calcium indium nitride (Ca3InN) [Pm-3m] was studied in r2SCAN meta-GGA, where its incompressibility equals 53 GPa.
Within r2SCAN+U+rVV10, CoSb2O3Br2 [P-1] is found to have an incompressibility of 28 GPa.
Within r2SCAN+rVV10, erbium niobium nitride (ErNbN2) [P6_3/mmc] is found to have an incompressibility of 262 GPa.
Within r2SCAN meta-GGA, the Gd-Co-Ga compound GdCoGa5 [P4/mmm] is found to have an incompressibility of 94 GPa.